First-principles data

Q: What does harmonic transition-state theory on optB88-vdW//rev-vdW-DF2 give for the reaction cyclo[CCHCHCHCH]* → cyclo[CCCHCHCH]* + H* on Mo/Si-terminated tetragonal MoSi2(110) (remark: the same calculation in rev-vdW-DF2 missed its lab check on barriers)?
A: The lg(k_fwd/s⁻¹) at 200 °C is 9.9, the lg(k_fwd/s⁻¹) at 300 °C is 10.7, the lg(k_fwd/s⁻¹) at 400 °C is 11.2 and the log10 kb (s⁻¹ per site, unit coverages) at 300 °C is 4.3.

Q: What does ωB97M-V//ωB97X-D3(BJ) give for the gas-phase dissociation CrO2HEt⁻ (rearranged) → CrO2H + C2H5⁻ (remark: not checked against measurements; unsure, as CCSD(T) disagrees; the double hybrid and the other functionals disagree)?
A: The D(0 K) is 5.29 eV.

Task: estimate the r2SCAN+rVV10 result for the reaction Hf-O + H2 → Hf-H + H-O of one molecule with one Hf-O bond in a-HfSiO₄ (at one 2.06 Å bond picked as typical, with the attacked Hf bonded to 6 O, and the leaving O to 3 Hf at angles of 111° and 115° to the bond) (remark: a learned potential made the glass; other bonds change too; the attacked bond doesn't fully break).
Answer: ZPE of the transition state minus that of the free gas and the empty glass 0.15 eV and ΔZPE of reaction (vs. free molecule + bare glass) 0.24 eV

Q: What does HSE06 on r2SCAN+rVV10 geometries give for AlN:Zn,Si (12.5 and 12.5 cat%, respectively), layered hexagonal structure with the layers fixed flat (stress-free, one quasi-random Al36Zn6Si6N48 cell) (remark: this method missed its lab check)?
A: The computed electronic band gap (counting any defect levels) is 3.5 eV.

Q: What does r2SCAN+rVV10 give for H₂S adsorbed on an amorphous HfO₂ surface carrying 6.7 F per nm² (coverage 0.84 per nm², intact) (remark: not checked against measurements; one small patch, and a learned potential made the glass; the surface is metastable, as it has a lower form)?
A: The adsorption energy (negative if bound) is -0.89 eV.

Task: estimate the LAK result for LaRu2Al2B [P4/mmm] (r2SCAN structure).
Answer: product of bulk resistivity and electron mean free path for current along a, with constant mean free path 27.2 ×10⁻¹⁶ Ω m², (ρ₀λ)_c, constant mean free path 19.5 ×10⁻¹⁶ Ω m² and resistivity times electron mean free path (same λ for all states, from the directional mean of the conductivity) 24.0 ×10⁻¹⁶ Ω m²

Task: estimate the PBEsol on rescaled r2SCAN geometries result for O migration by the interstitial mechanism in TiAlN2 [I41/amd] (at rest O takes a site of N and pushes that atom out) (remark: not checked against measurements).
Answer: Em (3D diffusion, without ZPE) 2.47 eV and 3D diffusion barrier with r2SCAN zero-point correction 2.46 eV

Q: What does r2SCAN ΔSCF on r2SCAN+rVV10 geometries give for an Al atom (bonded to 2 C and Cl, and to Ni of the surface) of intact adsorbed AlMe2Cl on clean (110)-oriented NiAl surface (coverage 1.08 per nm²) (remark: not checked against measurements)?
A: The ΔBE(Al 2p3/2) vs. Al bonded to 2 C and Cl in AlMe2Cl(g) (adsorbate-free surface work function added) is -3.14 eV, the initial-state part of the Al 2p3/2 shift (relative to Al bonded to 2 C and Cl in gaseous AlMe2Cl, after adding the adsorbate-free surface's work function) is -0.32 eV and the final-state (screening) part of the Al 2p3/2 shift (relative to Al bonded to 2 C and Cl in gaseous AlMe2Cl, after adding the adsorbate-free surface's work function) is -2.82 eV.

Task: estimate the ωB97M-V//PBE0-D3(BJ) result for gaseous Mo(CO)5(py) (py: pyridine).
Answer: ground-state multiplicity 1

Task: estimate the r2SCAN+rVV10 result for an individual H atom on the (111) surface of Al.
Answer: distance to the closest Al atom at the energetically most favorable site 1.91 Å, height h at the preferred adsorption site, above the top atom of the clean surface 0.89 Å and magnitude of the Hirshfeld atomic spin population N↑ − N↓ of the adatom at the minimum-energy site 0.00 Bohr magnetons

Q: What does PBE0-D3(BJ)//ωB97X-D3(BJ) give for HfCl₄ + SiH₃ → HfCl₃ + SiH₃Cl (abstraction, gas phase) (remark: the same calculation in ωB97M-V missed its lab check on activation energies; the saddle lies below the separated products; strong spin-orbit coupling is left out)?
A: The activation enthalpy ΔH‡ at 298 K for the doublet pathway from isolated reactants is 30.4 kJ/mol.

Q: What does ωB97M-V/SMD//B3LYP-D4 with no outer waters and a literature proton hydration energy give for the aqueous protolysis reaction [Ru(C₆H₅N₃)(H₂O)₅]³⁺ ⇄ [Ru(C₆H₅N₃)(OH)(H₂O)₄]²⁺ + H⁺ (ligand, in any protonation state: benzotriazole) (remark: this method missed its lab check; the method's mean absolute error on like measurements is 4.1 log units)?
A: The acidity constant pK_a at 25 °C is -7.8 and the ΔG°_rxn(25 °C) is -44.4 kJ/mol.